Within PBE0-D3(BJ)/SMD//B3LYP-D4, the aqueous cleavage of the Sn-O bond of Sn(OH)3-OZn(OH)(H2O)2 (a cluster model of an oxide of In, Ga, Zn or Sn, such as IGZO or ITO) by OH⁻ (extra explicit H2O: 3, etchant: 1 mol/L, reaction type: hydrolysis) (remark: this method missed its lab check; the metal has fewer neighbors than in many solids, so may react far more easily than its film; the metal may hold too few waters; ωB97M-V's barriers on metals are below measured ones; forms with a further bridge, which can be much lower, were left out) is found to have a Gibbs energy barrier at 25 °C (largest rise from the reactants or any minimum reached first) of 50.3 kJ/mol and a log10 of the Eyring rate per bond in s⁻¹ (25 °C, 1 mol/L of etchant) of 4.0.

Within transition-state theory on optB88-vdW//r²SCAN+rVV10, the reaction MoCl5 → MoCl4* + Cl* at a full inhibitor layer of phenol (bound by phenol + OH* → C6H5O* + H2O; 3.6 per nm²), less one molecule per cell, on a-Al2O3 (7.2 OH/nm²) (1.11 nm² slab cell, gas phase at 10 Pa) (remark: not checked against measurements; from a constrained structure, not a true saddle; one patch of a glass that a learned potential made; the slab has a lower form; with estimated vibrations) is found to have a log10 of the rate constant of the reaction from the adsorbed state in s⁻¹ (400 °C) of 1.2.

Be-site C in α-beryllia was studied in r²SCAN with HSE06 band edges (remark: a further charge may be stable), where its highest stable charge equals 2 e and its lowest stable charge equals -4 e.

Within r²SCAN+rVV10, FE PbTiO3 (tetragonal, P4mm, (001) orientation) between the Rh-terminated faces of two RhAl(001) electrodes shorted together (16 cation planes thick, ending in TiO2 below and PbO above, CsCl-type RhAl strained to fit the film, abrupt single-domain model, polarized toward the top interface, at the interface that the polarization points away from) (remark: not checked against measurements; the electrode is strained by up to 7.8%) is found to have a distance from the film's outermost cations to the electrode's first plane of 2.37 Å, a buckling of the electrode's first plane of 0.00 Å, a Bader charge of the nearer half of the electrode of 2.58 e/nm², a mean Bader charge of the film's outermost O of -1.14 e and a greatest height of the film's O beyond its outermost cations of 0.33 Å.